Si–Si bond cleavage in the silicon cluster model Si(SiH3)2F-SiH3 by OH⁻ in the presence of N(CH3)4⁺ in aqueous solution, 3 further explicit waters, etchant at 1 mol/L, its parts already together, associative path
functional: ωB97M-V/C-PCM//B3LYP-D4
remark: this method missed its lab check
Gibbs free energy of the reactant complex relative to the separated reactants at 25 °C: 15.7 kJ mol⁻¹
Gibbs free energy of the intermediate (adduct) relative to the separated reactants at 25 °C: -18.5 kJ mol⁻¹
free energy of the second transition state (Si–Si bond breaking with hydrogen transfer) with respect to the isolated reactants at 25 °C: 0.6 kJ mol⁻¹
Gibbs energy ΔG of the post-reactive complex relative to the reactants at infinite separation (25 °C): -113.6 kJ mol⁻¹

the aqueous cleavage of the Sn-O bond of Sn(OH)3-OGa(OH)2(H2O) (a cluster model of an oxide of In, Ga, Zn or Sn, such as IGZO or ITO) by HF2⁻, 3 further explicit waters, etchant at 1 mol/L, a path on which the metal first binds the new group
functional: ωB97M-V/C-PCM//B3LYP-D4
remark: this method missed its lab check; includes the metal's uptake of water; the metal may hold too few waters; forms with a further bridge, which can be much lower, were left out
Gibbs free energy of the reactant complex relative to the separated reactants at 25 °C: -81.4 kJ mol⁻¹
Gibbs free energy of the first transition state (Sn-F bond formation and H transfer) relative to the separated reactants at 25 °C: -42.3 kJ mol⁻¹
G(TS2) − G(separated reactants) for the Sn–O bond-breaking step at 25 °C: -66.2 kJ mol⁻¹

the aqueous cleavage of the Si-N bond of Si(NH2)2(OH)-NHSiH3 (a cluster model of silicon nitride) by F⁻, 4 further explicit waters, etchant at 1 mol/L, associative path
functional: PBE0-D3(BJ)/SMD//B3LYP-D4
remark: this method missed its lab check
Gibbs free energy of the reactant complex relative to the separated reactants at 25 °C: 6.0 kJ mol⁻¹
Gibbs free energy change at 25 °C from the separated reactants to transition state 1 (Si-F bond-forming step): 46.7 kJ mol⁻¹
free energy of intermediate 1 (adduct) at 25 °C with respect to the separated reactants: 27.7 kJ mol⁻¹
relative Gibbs energy of TS2 (hydrogen transfer, 25 °C, separated reactants as zero): 55.4 kJ mol⁻¹
ΔG of the second intermediate vs. separated reactants (adduct, 25 °C): 54.6 kJ mol⁻¹
Gibbs energy ΔG of the post-reactive complex relative to the reactants at infinite separation (25 °C): 1.0 kJ mol⁻¹

H3PO4-mediated Zr–O bond scission in the ZrO2 model cluster Zr(OH)3-OZr(OH)3 in water, 2 further explicit waters, etchant at 1 mol/L, a path on which the metal first binds the new group
functional: PBE0-D3(BJ)/SMD//B3LYP-D4
remark: this method missed its lab check; includes the metal's uptake of water; the metal may hold too few waters; forms with a further bridge, which can be much lower, were left out
Gibbs free energy of the reactant complex relative to the separated reactants at 25 °C: -69.5 kJ mol⁻¹
Gibbs free energy change at 25 °C from the separated reactants to transition state 1 (Zr-O bond-forming step): -59.7 kJ mol⁻¹
ΔG for forming the first intermediate, with the bond unbroken and a new non-water ligand on the metal, from the separate reactants at 25 °C: -92.1 kJ mol⁻¹
relative Gibbs energy of TS2 (hydrogen transfer, 25 °C, separated reactants as zero): -79.7 kJ mol⁻¹
G(INT2) − G(separated reactants) at 25 °C (bond intact, new non-aqua ligand on the metal): -99.3 kJ mol⁻¹
TS3 free energy referenced to the free reactants (Zr-O bond making, 25 °C): -96.7 kJ mol⁻¹

aqueous cleavage of the Zn-O bond of Zn(OH)(H2O)2-OZn(OH)(H2O)2 (a cluster model of an oxide of In, Ga, Zn or Sn, such as IGZO or ITO) by Cl⁻, 3 further explicit waters, etchant at 1 mol/L, a path on which the metal first binds the new group
functional: ωB97M-V/SMD//B3LYP-D4
remark: this method missed its lab check; includes the metal's uptake of water; the metal may hold too few waters; forms with a further bridge, which can be much lower, were left out
Gibbs free energy of the reactant complex relative to the separated reactants at 25 °C: -10.3 kJ mol⁻¹
ΔG(INT) relative to isolated reactants (bond unbroken, new metal-bound group other than H₂O, T = 25 °C): -32.3 kJ mol⁻¹

HF-mediated Hf–O bond scission in the HfO2 model cluster Hf(OH)3-OHf(OH)3 in water, 1 further explicit water, etchant at 1 mol/L, a path on which the metal first binds the new group
functional: ωB97M-V/SMD//B3LYP-D4
remark: this method missed its lab check; includes the metal's uptake of water; the metal may hold too few waters; forms with a further bridge, which can be much lower, were left out
Gibbs free energy of the reactant complex relative to the separated reactants at 25 °C: -21.3 kJ mol⁻¹
Gibbs free energy of the first transition state (Hf-F bond formation and H transfer) relative to the separated reactants at 25 °C: -11.0 kJ mol⁻¹
ΔG for forming the first intermediate, with the bond unbroken and a new non-water ligand on the metal, from the separate reactants at 25 °C: -89.3 kJ mol⁻¹
relative Gibbs energy of TS2 (hydrogen transfer, 25 °C, separated reactants as zero): -40.4 kJ mol⁻¹
G(INT2) − G(separated reactants) at 25 °C (bond intact, new non-aqua ligand on the metal): -87.7 kJ mol⁻¹
ΔG‡ for Hf-O bond cleavage via TS3 measured from the separated reactants at 25 °C: -21.1 kJ mol⁻¹

hydrolysis by water of the Si-Si bond of SiH3-SiH3 in aqueous solution (cluster model of silicon), 4 further explicit waters, in pure water, associative path
functional: ωB97M-V/C-PCM//B3LYP-D4
remark: this method missed its lab check
Gibbs free energy of the reactant complex relative to the separated reactants at 25 °C: 29.0 kJ mol⁻¹
free energy of intermediate 1 (adduct) at 25 °C with respect to the separated reactants: 127.9 kJ mol⁻¹
relative Gibbs energy of TS2 (Si-Si cleavage, 25 °C, separated reactants = 0): 140.3 kJ mol⁻¹
Gibbs free energy change at 25 °C from the separated reactants to the second intermediate, with the bond broken and a new group bonded to the central atom: 120.9 kJ mol⁻¹
free energy of the third transition state (2 hydrogen transfers) relative to the isolated reactants at 25 °C: 121.5 kJ mol⁻¹
Gibbs energy ΔG of the post-reactive complex relative to the reactants at infinite separation (25 °C): -54.0 kJ mol⁻¹

splitting of the Si–Si bond of the SiGe model cluster Si(OH)3-Si(GeH3)3 in water with OH⁻ as the etching species, 3 further explicit waters, etchant at 1 mol/L, associative path
functional: LC-ωPBE-D3(BJ)/SMD//B3LYP-D4
remark: this method missed its lab check
Gibbs free energy of the reactant complex relative to the separated reactants at 25 °C: -11.9 kJ mol⁻¹
Gibbs free energy of the first transition state (Si-O bond formation and H transfer) relative to the separated reactants at 25 °C: 44.1 kJ mol⁻¹
free energy of intermediate 1 (adduct) at 25 °C with respect to the separated reactants: 12.6 kJ mol⁻¹
Gibbs free energy change at 25 °C from the separated reactants to the second intermediate, with the bond broken and a new group bonded to the central atom: -20.1 kJ mol⁻¹
free energy of the H-transfer transition state TS3 relative to the isolated reactants at 25 °C: -6.2 kJ mol⁻¹
Gibbs energy ΔG of the post-reactive complex relative to the reactants at infinite separation (25 °C): -91.2 kJ mol⁻¹

the aqueous cleavage of the Mo-O bond of MoO2(OH)-OMoO2OH (a cluster model of MoO3) by HO2⁻ (keeping its O-O bond), 3 further explicit waters, etchant at 1 mol/L, a path on which the metal first binds the new group
functional: ωB97M-V/C-PCM//B3LYP-D4
remark: this method missed its lab check; includes the metal's uptake of water; the metal may hold too few waters; forms with a further bridge, which can be much lower, were left out
Gibbs free energy of the reactant complex relative to the separated reactants at 25 °C: -101.8 kJ mol⁻¹
ΔG for forming the first intermediate, with the bond unbroken and a new non-water ligand on the metal, from the separate reactants at 25 °C: -112.1 kJ mol⁻¹
relative Gibbs energy of TS2 (hydrogen transfer, 25 °C, separated reactants as zero): -88.0 kJ mol⁻¹
G(INT2) − G(separated reactants) at 25 °C (bond intact, new non-aqua ligand on the metal): -128.7 kJ mol⁻¹
ΔG‡ for Mo-O bond cleavage via TS3 measured from the separated reactants at 25 °C: -75.8 kJ mol⁻¹

H3PO4-mediated Sn–O bond scission in the SnO model cluster Sn(OH)-OSnOH in water, 3 further explicit waters, etchant at 1 mol/L, a path on which the metal first binds the new group
functional: PBE0-D3(BJ)/SMD//B3LYP-D4
remark: this method missed its lab check; includes the metal's uptake of water; the metal may hold too few waters; forms with a further bridge, which can be much lower, were left out
Gibbs free energy of the reactant complex relative to the separated reactants at 25 °C: -106.2 kJ mol⁻¹
Gibbs free energy change at 25 °C from the separated reactants to transition state 1 (Sn-O bond-forming step): -94.1 kJ mol⁻¹
ΔG(INT) relative to isolated reactants (bond unbroken, new metal-bound group other than H₂O, T = 25 °C): -121.2 kJ mol⁻¹
Gibbs energy ΔG of the post-reactive complex relative to the reactants at infinite separation (25 °C): -103.0 kJ mol⁻¹

the aqueous cleavage of the Si-O bond of Si(OH)3-OSi(CH3)3 (a cluster model of a silylated oxide or low-k film) by HF with H3O⁺, 3 further explicit waters, etchant at 1 mol/L, its parts already together, associative path
functional: LC-ωPBE-D3(BJ)/SMD//B3LYP-D4
remark: this method missed its lab check
Gibbs free energy of the reactant complex relative to the separated reactants at 25 °C: 18.7 kJ mol⁻¹
first transition-state Gibbs energy referenced to infinitely separated reactants (silicon–fluorine bond formation and 3 hydrogen transfers, 25 °C): 67.8 kJ mol⁻¹
free energy of intermediate 1 (adduct) at 25 °C with respect to the separated reactants: 29.2 kJ mol⁻¹
relative Gibbs energy of TS2 (hydrogen transfer, 25 °C, separated reactants as zero): 42.4 kJ mol⁻¹
ΔG of the second intermediate vs. separated reactants (adduct, 25 °C): 34.0 kJ mol⁻¹
free energy of the H-transfer transition state TS3 relative to the isolated reactants at 25 °C: 39.9 kJ mol⁻¹

aqueous oxidation of the Si-H bond of Si-H at a corner of a ten-atom cage cut from silicon and capped with H, as on a (111) face (a cluster model of silicon) by ClO⁻, 3 further explicit waters, etchant at 1 mol/L, multistep oxidation
functional: ωB97M-V/SMD//B3LYP-D4
remark: this method missed its lab check
Gibbs free energy of the reactant complex relative to the separated reactants at 25 °C: 34.8 kJ mol⁻¹
Gibbs free energy change at 25 °C from the separated reactants to transition state 1 (Si-O bond-forming step): 53.4 kJ mol⁻¹
Gibbs free energy of the intermediate (adduct) relative to the separated reactants at 25 °C: 41.2 kJ mol⁻¹
Gibbs energy of the second transition state relative to the separated reactants, H–O forms, Si–H breaks and O–Cl breaks, 25 °C: 94.0 kJ mol⁻¹
Gibbs energy ΔG of the post-reactive complex relative to the reactants at infinite separation (25 °C): -361.4 kJ mol⁻¹

the aqueous cleavage of the Si-C bond of Si(OH)F2-CH2SiH3 (a cluster model of SiC or SiCO) by NH2O⁻, 3 further explicit waters, etchant at 1 mol/L, associative path
functional: LC-ωPBE-D3(BJ)/SMD//B3LYP-D4
remark: this method missed its lab check
Gibbs free energy of the reactant complex relative to the separated reactants at 25 °C: -36.0 kJ mol⁻¹
Gibbs energy of the first transition state relative to the separated reactants (2 Si-O bonds form and H transfer, 25 °C): 66.3 kJ/mol
Gibbs free energy of the intermediate (adduct) relative to the separated reactants at 25 °C: 11.0 kJ mol⁻¹
Gibbs free energy of TS2 (Si–C bond cleavage with H transfer) relative to the separated reactants at 25 °C: 78.1 kJ mol⁻¹
Gibbs energy ΔG of the post-reactive complex relative to the reactants at infinite separation (25 °C): -115.7 kJ mol⁻¹

Si–O bond cleavage by aqueous H2F3⁻ at Si(OH)2-O in the Si(OH)2O(SiH2O)2 ring (a cluster model of strained SiO2), 3 further explicit waters, etchant at 1 mol/L, associative path
functional: r²SCAN-D4/SMD//B3LYP-D4
remark: this method missed its lab check
Gibbs free energy of the reactant complex relative to the separated reactants at 25 °C: -0.9 kJ mol⁻¹
Gibbs free energy of the first transition state (Si-F bond formation and H transfer) relative to the separated reactants at 25 °C: 39.9 kJ mol⁻¹
Gibbs free energy of the intermediate (adduct) relative to the separated reactants at 25 °C: 17.3 kJ mol⁻¹
ΔG‡ of the second TS (Si–O scission with H transfer, 25 °C) measured from the separated reactants: 27.3 kJ mol⁻¹
Gibbs energy ΔG of the post-reactive complex relative to the reactants at infinite separation (25 °C): -17.9 kJ mol⁻¹

the aqueous cleavage of the Si-H bond of SiH(GeH3)2-H (a cluster model of SiGe) by F⁻ with NH4⁺, 3 further explicit waters, etchant at 1 mol/L, its parts already together, associative path
functional: ωB97M-V/SMD//B3LYP-D4
remark: this method missed its lab check
Gibbs free energy of the reactant complex relative to the separated reactants at 25 °C: 27.4 kJ mol⁻¹
Gibbs free energy change at 25 °C from the separated reactants to transition state 1 (Si-F bond-forming step): 65.8 kJ mol⁻¹
Gibbs free energy of the intermediate (adduct) relative to the separated reactants at 25 °C: 48.5 kJ mol⁻¹
Gibbs free energy of TS2 (Si–H bond cleavage with H transfer) relative to the separated reactants at 25 °C: 98.7 kJ mol⁻¹
Gibbs energy ΔG of the post-reactive complex relative to the reactants at infinite separation (25 °C): -8.5 kJ mol⁻¹

HF-mediated Si–O bond scission in the SiO2 model cluster Si(OH)3-OSi(OH)3 in water, 1 further explicit water, etchant at 1 mol/L, associative path
functional: ωB97M-V/SMD//B3LYP-D4
remark: this method missed its lab check
Gibbs free energy of the reactant complex relative to the separated reactants at 25 °C: 19.4 kJ mol⁻¹
Gibbs free energy of the first transition state (Si-F bond formation and H transfer) relative to the separated reactants at 25 °C: 65.9 kJ mol⁻¹
free energy of intermediate 1 (adduct) at 25 °C with respect to the separated reactants: 37.2 kJ mol⁻¹
relative Gibbs energy of TS2 (hydrogen transfer, 25 °C, separated reactants as zero): 37.8 kJ mol⁻¹
ΔG of the second intermediate vs. separated reactants (adduct, 25 °C): 21.4 kJ mol⁻¹
free energy of the third transition state (2 hydrogen transfers) relative to the isolated reactants at 25 °C: 58.8 kJ mol⁻¹

the aqueous cleavage of the Si-N bond of Si(NHSiH3)(NH2)2-NH2 (a cluster model of silicon nitride) by H2F3⁻, 3 further explicit waters, etchant at 1 mol/L, associative path
functional: LC-ωPBE-D3(BJ)/SMD//B3LYP-D4
remark: this method missed its lab check
Gibbs free energy of the reactant complex relative to the separated reactants at 25 °C: -6.4 kJ mol⁻¹
Gibbs free energy change at 25 °C from the separated reactants to transition state 1 (Si-F bond-forming step): 15.9 kJ mol⁻¹
free energy of intermediate 1 (adduct) at 25 °C with respect to the separated reactants: -44.5 kJ mol⁻¹
ΔG of the second intermediate vs. separated reactants (adduct, 25 °C): -44.4 kJ mol⁻¹
ΔG‡ of the second TS (Si–N scission with H transfer, 25 °C) measured from the separated reactants: -15.7 kJ mol⁻¹
Gibbs energy ΔG of the post-reactive complex relative to the reactants at infinite separation (25 °C): -99.7 kJ mol⁻¹

the aqueous cleavage of the Si-Ge bond of Si(OH)F2-GeH3 (a cluster model of SiGe) by F⁻, 3 further explicit waters, etchant at 1 mol/L, associative path
functional: LC-ωPBE-D3(BJ)/SMD//B3LYP-D4
remark: this method missed its lab check
Gibbs free energy of the reactant complex relative to the separated reactants at 25 °C: 19.1 kJ mol⁻¹
free energy of intermediate 1 (adduct) at 25 °C with respect to the separated reactants: -4.3 kJ mol⁻¹
G(TS2) − G(separated reactants) for the Si–Ge bond-breaking step at 25 °C: 70.9 kJ mol⁻¹
Gibbs free energy change at 25 °C from the separated reactants to the second intermediate, with the bond broken and a new group bonded to the central atom: 50.8 kJ mol⁻¹
G(Int3) − G(separated reactants) at 25 °C (Int3: bond cleaved, new group on the centre): 60.9 kJ mol⁻¹
Gibbs energy ΔG of the post-reactive complex relative to the reactants at infinite separation (25 °C): -95.8 kJ mol⁻¹

SiHF-Si bond along an edge of a ten-atom silicon cage with H caps, as on Si(100), under aqueous peracetic acid/HF oxidation, 3 further explicit waters, etchant at 1 mol/L, its parts already together, multistep oxidation
functional: ωB97M-V/C-PCM//B3LYP-D4
remark: this method missed its lab check
Gibbs free energy of the reactant complex relative to the separated reactants at 25 °C: 20.5 kJ mol⁻¹
Gibbs free energy of the intermediate (adduct) relative to the separated reactants at 25 °C: 57.4 kJ mol⁻¹
Gibbs free energy of TS2 (Si–O formation, Si–Si and O–O cleavage, H transfer) relative to the separated reactants at 25 °C: 84.0 kJ mol⁻¹
Gibbs energy ΔG of the post-reactive complex relative to the reactants at infinite separation (25 °C): -483.4 kJ mol⁻¹

combined attack of HF and H3O⁺ on a SiH(OH)2-GeH3 cluster representing SiGe with Si–Ge bond rupture in aqueous medium, 3 further explicit waters, etchant at 1 mol/L, its parts already together, associative path
functional: ωB97M-V/C-PCM//B3LYP-D4
remark: this method missed its lab check
Gibbs free energy of the reactant complex relative to the separated reactants at 25 °C: 26.2 kJ mol⁻¹
Gibbs free energy of the first transition state (Si-F bond formation and H transfer) relative to the separated reactants at 25 °C: 76.9 kJ mol⁻¹
free energy of intermediate 1 (adduct) at 25 °C with respect to the separated reactants: 60.6 kJ mol⁻¹
G(TS2) − G(separated reactants) for the Si–Ge bond-breaking step at 25 °C: 90.3 kJ mol⁻¹
Gibbs free energy change at 25 °C from the separated reactants to the second intermediate, with the bond broken and a new group bonded to the central atom: 70.0 kJ mol⁻¹
Gibbs energy ΔG of the post-reactive complex relative to the reactants at infinite separation (25 °C): -88.3 kJ mol⁻¹

aqueous-phase Ge–O bond cleavage by H2O in the Ge(OH)3-OSiH3 model cluster for the oxide of SiGe, 1 further explicit water, in pure water, associative path
functional: DLPNO-CCSD(T)/CBS//B3LYP-D4 plus ωB97M-V/SMD solvation
remark: this method missed its lab check
Gibbs free energy of the reactant complex relative to the separated reactants at 25 °C: 18.5 kJ mol⁻¹
Gibbs free energy of the intermediate (adduct) relative to the separated reactants at 25 °C: 42.5 kJ mol⁻¹
G_rel of the second TS (Ge–O bond rupture with 2 H transfers, 25 °C, isolated reactants = 0): 97.8 kJ mol⁻¹
Gibbs energy ΔG of the post-reactive complex relative to the reactants at infinite separation (25 °C): 29.5 kJ mol⁻¹

the aqueous cleavage of the Hf-O bond of Hf(OH)3-OZr(OH)3 (a cluster model of doped or mixed HfO2) by acid hydrolysis with H3O⁺, 3 further explicit waters, etchant at 1 mol/L, hydrolysis
functional: r²SCAN-D4/SMD//B3LYP-D4
remark: this method missed its lab check; includes the metal's uptake of water; the metal may hold too few waters; forms with a further bridge, which can be much lower, were left out
Gibbs free energy of the reactant complex relative to the separated reactants at 25 °C: -115.3 kJ mol⁻¹
Gibbs free energy of activation for Hf–O bond cleavage at 25 °C relative to the separated reactants: -57.1 kJ mol⁻¹

the aqueous cleavage of the W-O bond of WO2(OH)-OWO2OH (a cluster model of WO3) by acid hydrolysis with H3O⁺, 3 further explicit waters, etchant at 1 mol/L, hydrolysis
functional: ωB97M-V/C-PCM//B3LYP-D4
remark: this method missed its lab check; includes the metal's uptake of water; the metal may hold too few waters; forms with a further bridge, which can be much lower, were left out
Gibbs free energy of the reactant complex relative to the separated reactants at 25 °C: -52.8 kJ mol⁻¹
Gibbs free energy of activation for W–O bond cleavage at 25 °C relative to the separated reactants: 7.4 kJ mol⁻¹
Gibbs energy ΔG of the post-reactive complex relative to the reactants at infinite separation (25 °C): -13.1 kJ mol⁻¹

the aqueous oxidation of the Si-C bond of Si(OH)F2-CH2SiH3 (a cluster model of SiC or SiCO) by peracetic acid, 3 further explicit waters, etchant at 1 mol/L, multistep oxidation
functional: ωB97M-V/C-PCM//B3LYP-D4
remark: this method missed its lab check
Gibbs free energy of the reactant complex relative to the separated reactants at 25 °C: 27.6 kJ mol⁻¹
free energy of intermediate 1 (adduct) at 25 °C with respect to the separated reactants: 61.2 kJ mol⁻¹
Gibbs free energy of TS2 (Si–O bond formation with H transfer) relative to the separated reactants at 25 °C: 91.0 kJ mol⁻¹
ΔG of the second intermediate vs. separated reactants (adduct, 25 °C): 45.9 kJ mol⁻¹
Gibbs energy ΔG of the post-reactive complex relative to the reactants at infinite separation (25 °C): -287.8 kJ mol⁻¹

aqueous oxidation of the Ge-Ge bond of Ge(OGeH3)3-GeH3 (a cluster model of germanium under its native oxide) by peracetic acid, 3 further explicit waters, etchant at 1 mol/L, multistep oxidation
functional: ωB97M-V/SMD//B3LYP-D4
remark: this method missed its lab check
Gibbs free energy of the reactant complex relative to the separated reactants at 25 °C: 14.6 kJ mol⁻¹
Gibbs free energy of the intermediate (adduct) relative to the separated reactants at 25 °C: 31.0 kJ mol⁻¹
relative free energy ΔG of transition state 2 (2 H transfers accompanying Ge–O formation and rupture of Ge–Ge and O–O) at 25 °C with the separated reactants taken as zero: 105.7 kJ mol⁻¹
Gibbs energy ΔG of the post-reactive complex relative to the reactants at infinite separation (25 °C): -352.5 kJ mol⁻¹

HF-mediated Si–Ge bond scission in the SiGe model cluster Si(OH)3-Ge(SiH3)3 in water, 3 further explicit waters, etchant at 1 mol/L, associative path
functional: PBE0-D3(BJ)/SMD//B3LYP-D4
remark: this method missed its lab check
Gibbs free energy of the reactant complex relative to the separated reactants at 25 °C: 14.5 kJ mol⁻¹
Gibbs free energy change at 25 °C from the separated reactants to transition state 1 (Si-F bond-forming step): 56.8 kJ mol⁻¹
free energy of intermediate 1 (adduct) at 25 °C with respect to the separated reactants: 39.1 kJ mol⁻¹
G(TS2) − G(separated reactants) for the Si–Ge bond-breaking step at 25 °C: 40.1 kJ mol⁻¹
Gibbs free energy change at 25 °C from the separated reactants to the second intermediate, with the bond broken and a new group bonded to the central atom: 14.2 kJ mol⁻¹
free energy of the H-transfer transition state TS3 relative to the isolated reactants at 25 °C: 14.8 kJ mol⁻¹

the aqueous cleavage of the Si-O bond of Si(CH3)(OH)2-OSiH3 (a cluster model of a low-k organosilicate) by water, 4 further explicit waters, in pure water, associative path
functional: PBE0-D3(BJ)/SMD//B3LYP-D4
remark: this method missed its lab check
Gibbs free energy of the reactant complex relative to the separated reactants at 25 °C: 7.1 kJ mol⁻¹
first transition-state Gibbs energy referenced to infinitely separated reactants (silicon–oxygen bond formation and 2 hydrogen transfers, 25 °C): 91.0 kJ mol⁻¹
Gibbs free energy of the intermediate (adduct) relative to the separated reactants at 25 °C: 93.9 kJ mol⁻¹
ΔG‡ of the second TS (Si–O scission with H transfer, 25 °C) measured from the separated reactants: 99.0 kJ mol⁻¹
Gibbs energy ΔG of the post-reactive complex relative to the reactants at infinite separation (25 °C): 21.0 kJ mol⁻¹

the aqueous cleavage of the Ga-N bond of Ga(OH)F(H2O)-NHGa(OH)2(H2O) (a cluster model of GaN) by H2O2 (keeping its O-O bond), 3 further explicit waters, etchant at 1 mol/L, a path on which the metal first binds the new group
functional: r²SCAN-D4/SMD//B3LYP-D4
remark: this method missed its lab check; includes the metal's uptake of water; the metal may hold too few waters; forms with a further bridge, which can be much lower, were left out
Gibbs free energy of the reactant complex relative to the separated reactants at 25 °C: -18.3 kJ mol⁻¹
Gibbs free energy of the first transition state (Ga-O bond formation and H transfer) relative to the separated reactants at 25 °C: 20.7 kJ mol⁻¹
ΔG(INT) relative to isolated reactants (bond unbroken, new metal-bound group other than H₂O, T = 25 °C): -9.1 kJ mol⁻¹
G(TS2) − G(separated reactants) for the Ga–N bond-breaking step at 25 °C: 51.7 kJ mol⁻¹
Gibbs energy ΔG of the post-reactive complex relative to the reactants at infinite separation (25 °C): -22.2 kJ mol⁻¹

NH3-mediated In–O bond scission in the In2O3 model cluster In(OH)2(H2O)-OIn(OH)2(H2O) in water, 3 further explicit waters, etchant at 1 mol/L, a path on which the metal first binds the new group
functional: r²SCAN-D4/SMD//B3LYP-D4
remark: this method missed its lab check; includes the metal's uptake of water; the metal may hold too few waters; forms with a further bridge, which can be much lower, were left out
Gibbs free energy of the reactant complex relative to the separated reactants at 25 °C: -56.6 kJ mol⁻¹

aqueous SiF3-NHBH2 + F⁻ reaction (Si–N cleavage, SiBN cluster model), 3 further explicit waters, etchant at 1 mol/L, associative path
functional: LC-ωPBE-D3(BJ)/SMD//B3LYP-D4
remark: this method missed its lab check
Gibbs free energy of the reactant complex relative to the separated reactants at 25 °C: 25.7 kJ mol⁻¹
free energy of intermediate 1 (adduct) at 25 °C with respect to the separated reactants: -23.1 kJ mol⁻¹
Gibbs free energy of TS2 (Si–O bond formation) relative to the separated reactants at 25 °C: -1.2 kJ mol⁻¹
ΔG of the second intermediate vs. separated reactants (adduct, 25 °C): -8.8 kJ mol⁻¹
relative Gibbs energy of transition state 3 (Si-N cleavage and 3 H transfers, separated reactants = 0, 25 °C): 47.6 kJ mol⁻¹
Gibbs energy ΔG of the post-reactive complex relative to the reactants at infinite separation (25 °C): -65.7 kJ mol⁻¹

Si–O bond scission in Si(OSiH3)F2-OSiH3, a molecular model of SiO2, via acidic hydrolysis with H3O⁺ in water, 2 further explicit waters, etchant at 1 mol/L, associative path
functional: ωB97M-V/C-PCM//B3LYP-D4
remark: this method missed its lab check; probably too high, as the hydronium must stay beside the bond
Gibbs free energy of the reactant complex relative to the separated reactants at 25 °C: 41.4 kJ mol⁻¹
Gibbs free energy change at 25 °C from the separated reactants to transition state 1 (Si-O bond-forming step): 90.3 kJ mol⁻¹
free energy of intermediate 1 (adduct) at 25 °C with respect to the separated reactants: 88.9 kJ mol⁻¹
relative Gibbs energy of TS2 (hydrogen transfer, 25 °C, separated reactants as zero): 82.3 kJ mol⁻¹
ΔG of the second intermediate vs. separated reactants (adduct, 25 °C): 77.1 kJ mol⁻¹
Gibbs free energy of the third intermediate (adduct) relative to the separated reactants at 25 °C: 81.8 kJ mol⁻¹

oxidation of the Si–Si bond in the silicon cluster model Si(SiH3)(OH)2-SiH3 by HO2⁻ in aqueous solution, 2 further explicit waters, etchant at 1 mol/L, multistep oxidation
functional: PBE0-D3(BJ)/SMD//B3LYP-D4
remark: this method missed its lab check
Gibbs free energy of the reactant complex relative to the separated reactants at 25 °C: -8.7 kJ mol⁻¹
Gibbs free energy change at 25 °C from the separated reactants to transition state 1 (Si-O bond-forming step): 20.6 kJ mol⁻¹
Gibbs free energy of the intermediate (adduct) relative to the separated reactants at 25 °C: 5.7 kJ mol⁻¹
Gibbs free energy of TS2 (Si–O formation, Si–Si and O–O cleavage, H transfer) relative to the separated reactants at 25 °C: 7.7 kJ mol⁻¹
Gibbs energy ΔG of the post-reactive complex relative to the reactants at infinite separation (25 °C): -531.2 kJ mol⁻¹